Formula; Space group; Case; expt.; Method; Remark; E_vac − E_CBM [eV]
Al1 Ga2 N3; P3m1; (11-20) slab, 7.9 Å slab; -; DFT (PBEsol); -; 3.9
Pb2 Se1 Te1; P-1; (001) slab, 7.3 Å slab; -; HSE06@PBE; -; 3.7
Be1 Cl2; P-3m1; 2D sheet, 3-layer-thick film; -; r²SCAN+D4; -; 1.5
Pb1 S1; -; 2D sheet; -; DFT (PBE); -; 2.8
Pt2 S1 Se3; P2/m; 2D sheet, 1L; -; r²SCAN+rVV10; -; 4.7
InGaS3; C2/m; (001) surface, 7.0 Å film; -; HSE06@PBE; doubtful: a label or description may not fit the structure that was computed; 3.9
marcasite-type RuSb2; -; (010) slab, 13.3 Å slab; -; LAK; -; 4.7
2H-WSSe; P63mc; sheet, 1 layer; -; r²SCAN+D3(BJ); doubtful; 3.4
Al2 B2 N3 P1; Cm; (010) slab, 6.7 Å slab; -; DFT (PBE); -; 3.2
HfZrO4; Pc; (010) surface, 10.5 Å film; -; DFT (r2SCAN); -; 3.0
As; -; 2D sheet; -; hybrid DFT (HSE06); -; 3.5
zinc blende GaN; -; (110) slab, 9.5 Å slab; GaN (P63mc): electron affinity = 4.11 eV; PBEsol+D3(BJ); -; 3.9
In3Ga2AsSb4; R3m; (11-20) surface, 4.5 Å film; -; DFT (PBE); -; 3.8
Ge1 Mg1 O2; Pnma; (001) slab, 5.0 Å slab; -; PBE0@PBE; -; 2.3
F6 Hf1 Li2; P-31m; (10-10) slab, 4.3 Å slab; -; DFT (r2SCAN); -; 0.8
Bi3 Sb1 Te6; Cm; 2D sheet, 2-layer-thick film; -; DFT (r2SCAN); doubtful; 4.3